{"compound": "monoclinic indium gallium zinc oxide InGaZnO4", "space_group": "P2/m, monoclinic", "system": "pair made of a fluorine interstitial and a lithium atom occupying a zinc lattice site (F_{i}–Li_{Zn}), Ga and Zn ordered in rows, charge +1, spin 3/2, about C1 symmetry, nucleus: Ga with 5 O at 1.85 to 2.07 Å, 4.31 Å from the atom with the most spin", "method": "r²SCAN on HSE06 geometries", "remark": "the isotropic part lacks core polarization; in a test radical the isotropic part was over 25% off the all-electron value", "isotropic ⁶⁹Ga hyperfine coupling a [MHz]": -33.2, "axial ⁶⁹Ga hyperfine coupling b (A∥ = a + 2b) [MHz]": -0.76}
{"compound": "zinc-blende GaAs", "space_group": "F-43m", "system": "B on Ga's site next to a vacancy of As, charge 0, spin 1/2, about Cs symmetry, nucleus: Ga with 3 As at 2.50 to 2.62 Å and 1 Ga at 2.86 Å, 4.15 Å from the atom with the most spin, mean of 2 alike", "method": "DD-PBE0 on HSE06 geometries", "remark": "this charge is never the stable one; rough, as it's sensitive to the k-mesh; the isotropic part lacks core polarization", "isotropic ⁶⁹Ga hyperfine coupling a [MHz]": 54.2, "axial ⁶⁹Ga hyperfine coupling b (A∥ = a + 2b) [MHz]": 1.26}
{"compound": "zinc blende GaP", "system": "antimony atom occupying a gallium lattice site (Sb_{Ga}), charge -1, spin 1/2, about C3v symmetry, nucleus: Ga with 4 P at 2.35 to 2.37 Å, 3.29 Å from the atom with the most spin, mean of 3 alike", "method": "DD-PBE0 on HSE06 geometries", "remark": "the isotropic part lacks core polarization", "isotropic ⁶⁹Ga hyperfine coupling a [MHz]": -19.7, "axial ⁶⁹Ga hyperfine coupling b (A∥ = a + 2b) [MHz]": 2.10}
{"compound": "MgO", "space_group": "Fm-3m", "system": "Ga on Mg's site next to Sc on Mg's site, charge +1, spin 1/2, about C2v symmetry, nucleus: Ga with 4 O at 2.02 to 2.17 Å, part of the defect and with the most spin", "method": "DFT-HSE06", "remark": "this charge is never the stable one; the isotropic part lacks core polarization", "isotropic ⁶⁹Ga hyperfine coupling a [MHz]": 7632, "axial ⁶⁹Ga hyperfine coupling b (A∥ = a + 2b) [MHz]": 21.2}
{"compound": "wurtzite GaN", "space_group": "P63mc, hexagonal", "system": "pair made of a gallium vacancy defect and a sulfur atom occupying a nitrogen lattice site (Vac_{Ga}–S_{N}), charge 0, spin 1, about C1 symmetry, nucleus: Ga with 4 N at 1.93 to 1.96 Å, 1.93 Å from the atom with the most spin, the lower in isotropic coupling's size of 2 such", "method": "PBEsol on HSE06 geometries", "remark": "the isotropic part lacks core polarization", "isotropic ⁶⁹Ga hyperfine coupling a [MHz]": -39.9, "axial ⁶⁹Ga hyperfine coupling b (A∥ = a + 2b) [MHz]": 0.72}
{"compound": "β-Ga2O3", "space_group": "C2/m", "system": "Sr on Ga's site, charge +1, spin 1, on the Ga site with 6 O at a mean 2.00 Å, about Cs symmetry, nucleus: Ga with 6 O at 1.93 to 2.08 Å, 4.11 Å from the atom with the most spin, mean of 2 alike", "method": "DD-PBE0 on HSE06 geometries", "remark": "a lower, rearranged state exists; the isotropic part lacks core polarization", "isotropic ⁶⁹Ga hyperfine coupling a [MHz]": -15.6, "axial ⁶⁹Ga hyperfine coupling b (A∥ = a + 2b) [MHz]": 1.10}
{"compound": "HfZrO4", "space_group": "Pc", "system": "Ga on Hf's site next to Ta on Hf's site, polar orthorhombic phase, Hf and Zr in alternate (001) planes, charge +1, spin 1/2, about C1 symmetry, nucleus: Ga with 6 O at 1.97 to 2.05 Å, part of the defect, 2.02 Å from the atom with the most spin", "method": "DD-PBE0 on HSE06 geometries", "remark": "a lower, rearranged state exists; the isotropic part lacks core polarization", "isotropic ⁶⁹Ga hyperfine coupling a [MHz]": -82.3, "axial ⁶⁹Ga hyperfine coupling b (A∥ = a + 2b) [MHz]": 0.84}
{"compound": "corundum (Al2O3)", "system": "pair made of a gallium atom occupying an aluminum lattice site and a carbon atom occupying an oxygen lattice site (Ga_{Al}–C_{O}), charge +1, spin 1/2, about C1 symmetry, nucleus: Ga with 5 O at 1.89 to 2.11 Å and 1 C at 2.01 Å, part of the defect, 2.01 Å from the atom with the most spin", "method": "r²SCAN on HSE06 geometries", "remark": "this charge is never the stable one; the isotropic part lacks core polarization; in a test radical the isotropic part was over 25% off the all-electron value", "isotropic ⁶⁹Ga hyperfine coupling a [MHz]": 134, "axial ⁶⁹Ga hyperfine coupling b (A∥ = a + 2b) [MHz]": 16.2}